1. Sc4LiZnGa2 [No. 123]: r²SCAN atomic volume 19 Å³/atom
2. FeSi2 [Fm-3m], +1% biaxial strain in the (111) plane: HSE near-Fermi-level density of states (DOS, window half-width ≈ 0.2 eV) 0.585 states/eV per atom, average electron speed at the Fermi level 6.741 10⁵ m/s
3. Ta3PdAu2 [P4/mmm]: SOGGA11 near-Fermi-level density of states (DOS, window half-width ≈ 0.2 eV) 0.638 states/eV per atom
4. HfRhIn5 [No. 123], at a pressure of 0.5 GPa: r²SCAN reflectance at 589 nm 53.70 %, refractive index at 589 nm 3.312, imaginary part of the refractive index at 589 nm 3.166, refractive index at 193 nm 0.993, imaginary part of the refractive index at 193 nm 2.452